Formula	Space group	Case	Method	Remark	Result	experiment
Y2Pt3PdGe4	C222	Ag substituting for Pt (4-fold site), 1 in 9	r²SCAN	-	cell parameter a 6.036 Å; lattice parameter b 6.027 Å; length of lattice vector c 10.18 Å; average distance from the dopant site to its 4 nearest neighbors 2.605 Å; change in average atomic volume 0.582 %	-
KLi2AsBr6(11-20)	R-3, no. 148	13.4 Å film	GGA-PBEsol	-	theoretical E$_g$ (direct) 2.675 eV	-
Mg4Pd5Au	P4/mmm	(110) surface, 9.1 Å film	mBEEF	doubtful: it includes the strain energy of another functional's geometry	surface energy 1.1 J/m2	-
cubic BaCuSi	P2$_1$3	(001) surface, film 9.8 angstroms in thickness	HISS	doubtful: it includes the strain energy of another functional's geometry	surface energy 0.7 J/m2	-
cubic Cs$_2$MnCl$_6$	Fm$\bar{3}$m	(110) surface, film 7.2 angstroms in thickness	r²SCAN	-	total magnetic moment per atom 0.3 μB per atom	-
monoclinic pentatungsten trisilicide	C2/c	W-site Re (6-fold site), sublattice concentration 1/20	mBEEF	-	electronic density of states near the Fermi level (within about 0.4 eV) 0.604 states/eV per atom	-
tetragonal ditantalum silicide	I4/mcm	Ta-site Pd, sublattice concentration 1/16	HSE06	-	electronic density of states near the Fermi level (within about 0.4 eV) 0.411 states/eV per atom	-
AgCl	R3m	-	WC	doubtful: it includes the strain energy of another functional's geometry	enthalpy of formation -0.4 eV/atom	AgCl (Fm-3m): formation enthalpy = -127 kJ/mol (298 K)